Computed values

At the r2SCAN level, Li$_4$Ba$_3$As$_4$ (Immm, orthorhombic) shows a rms displacement at 298 K (Li, a) of 0.146 Å, a rms displacement at 298 K (Li, b) of 0.134 Å, a rms displacement at 298 K (Li, c) of 0.155 Å, a rms displacement at 298 K (Ba, a) of 0.100 Å, a rms displacement at 298 K (Ba, b) of 0.118 Å and a rms displacement at 298 K (Ba, c) of 0.101 Å.
At the r2SCAN+U level, NdVO$_3$ (P$\bar{1}$, triclinic) shows a rms displacement at 298 K (Nd, a) of 0.069 Å, a rms displacement at 298 K (Nd, b) of 0.069 Å, a rms displacement at 298 K (Nd, c) of 0.067 Å, a rms displacement at 298 K (V, a) of 0.057 Å, a rms displacement at 298 K (V, b) of 0.057 Å and a rms displacement at 298 K (V, c) of 0.055 Å.
According to r2SCAN, HoCr$_2$Si$_2$ (I4/mmm, tetragonal) has a rms displacement at 298 K (Ho, c) of 0.071 Å, a rms displacement at 298 K (Ho, perpendicular to c) of 0.067 Å, a rms displacement at 298 K (Cr, c) of 0.063 Å, a rms displacement at 298 K (Cr, perpendicular to c) of 0.076 Å, a rms displacement at 298 K (Si, c) of 0.071 Å and a rms displacement at 298 K (Si, perpendicular to c) of 0.074 Å.
According to r2SCAN, Ca$_5$ZnO$_6$ (C2/m, monoclinic) has a rms displacement at 298 K (O, a) of 0.087 Å, a rms displacement at 298 K (O, b) of 0.090 Å and a rms displacement at 298 K (O, c) of 0.088 Å.
According to r2SCAN, Ru$_3$IrO$_8$ (Immm, orthorhombic) has a rms displacement at 298 K (Ru, a) of 0.043 Å, a rms displacement at 298 K (Ru, b) of 0.049 Å, a rms displacement at 298 K (Ru, c) of 0.048 Å, a rms displacement at 298 K (Ir, a) of 0.041 Å, a rms displacement at 298 K (Ir, b) of 0.045 Å and a rms displacement at 298 K (Ir, c) of 0.046 Å.
According to r2SCAN, LiCuF4 (P21/c) has a rms displacement at 298 K (F, a) of 0.126 Å, a rms displacement at 298 K (F, b) of 0.131 Å and a rms displacement at 298 K (F, c) of 0.125 Å.
According to r2SCAN, BaScSe$_2$F (P4/mmm, tetragonal) has a rms displacement at 298 K (F, c) of 0.076 Å and a rms displacement at 298 K (F, perpendicular to c) of 0.139 Å.
According to r2SCAN, SrInF$_5$ (C2/c, monoclinic) has a rms displacement at 298 K (Sr, a) of 0.095 Å, a rms displacement at 298 K (Sr, b) of 0.098 Å, a rms displacement at 298 K (Sr, c) of 0.100 Å, a rms displacement at 298 K (In, a) of 0.091 Å, a rms displacement at 298 K (In, b) of 0.091 Å and a rms displacement at 298 K (In, c) of 0.087 Å.